t-Hf0.5Zr0.5O2 (001) slab in vacuum (P42/nmc, 6 cation layers), indexed on a 3.6 × 3.6 × 5.2 Å cell, Hf and Zr in alternate planes, in-plane lattice relaxed, with areas as cut, bare by r2SCAN+rVV10 (remark: not checked against measurements; the film left that phase as it relaxed, and what it became depends on the search) => lower principal in-plane strain from the bulk's lattice (positive if tensile) -6.22 %, higher principal in-plane strain from the bulk's lattice (positive if tensile) 7.20 %, energy gained by relaxing the in-plane lattice 126.9 meV per cation